Computed values

| compound | symmetry | system | functional | result |
|---|---|---|---|---|
| Nb3Ru4In | R-3m | - | MACE-MPA-0 (machine-learned potential) | bulk modulus B0 197 GPa |
| HfPd | P4/nmm, no. 129 | (110) in-plane biaxial strain of +3% | r²SCAN+rVV10 | calculated VBM–CBM gap 0.00 eV |